Crystal  Space group  System  Functional  Remark  Result
cubic Al2CNb3  No. 213  XPS Al 2p3/2 signal  HSE06  -  Fermi-level-referenced binding energy (BE) 72.43 eV
trigonal Ir3Si2  No. 164  -  r2SCAN  -  highest lattice vibrational frequency 469 cm-1; mean phonon frequency 226 cm-1; TD derived from the average phonon frequency 434 K; maximum phonon gap 93 cm-1; energy of zero-point lattice vibrations 42.1 meV atom⁻¹; cV(298 K) 0.175 J/g·K
monoclinic CaGeO5Ti  No. 15  -  r2SCAN  has imaginary modes  electronic dielectric constant 4.32; refractive index (RI) 2.08; linear birefringence 0.203; sub-bandgap reflectance 0.123; high-frequency polarizability α∞ 12.1 Å³ per formula unit; frequency of the highest polar LO mode 861 cm-1
rhombohedral B2BiFeO6  No. 148  -  r²SCAN+U  -  Bi c-axis RMS displacement at 298 K 0.080 Å; Bi RMS displacement ⊥ c at 298 K 0.077 Å; Fe c-axis RMS displacement at 298 K 0.073 Å; Fe RMS displacement ⊥ c at 298 K 0.065 Å; B c-axis RMS displacement at 298 K 0.083 Å; B RMS displacement ⊥ c at 298 K 0.069 Å